Calculated properties

Interstitial Pt at the Lomer edge dislocation in Si (Fd-3m) (Burgers vector 1/2⟨110⟩, line along ⟨110⟩, glide plane (001), core structure: 5/7 ring, one defect per 15.4 Å of line) was studied in dielectric-dependent r2SCAN hybrid on r2SCAN geometries (remark: the same calculation in r2SCAN missed its lab check; the crystal between the cell's cores is strongly sheared), where its binding energy to the dislocation (positive if they attract, charge 0) equals 1.50 eV.
Within dielectric-dependent r2SCAN hybrid on r2SCAN geometries, interstitial beryllium at the 90° Shockley partial with an gallium core in gallium arsenide (F-43m) (Burgers vector 1/6⟨112⟩, line along ⟨110⟩, glide plane (111), core structure: glide set, with the double-period reconstruction, one defect per 16.0 Å of line) (remark: the same calculation in r2SCAN missed its lab check in Si; includes the potential of a charged line, which depends on the cell) is found to have a binding energy to the dislocation (positive if they attract, charge +2) of 1.47 eV.
Si-site Nb at the Si-core 30° partial (Shockley type, basal plane) in silicon carbide (P63mc) (4H polytype, Burgers vector 1/3⟨1-100⟩, line along ⟨11-20⟩, glide plane (0001), core structure: glide set, with its core atoms paired along the line, one defect per 12.3 Å of line) was studied in r2SCAN (remark: this method missed its lab check in Si), where its binding energy to the dislocation (positive if they attract, charge +1) equals 0.78 eV, its binding energy to the dislocation (positive if they attract, charge 0) equals 1.14 eV and its binding energy to the dislocation (positive if they attract, charge -1) equals 1.12 eV.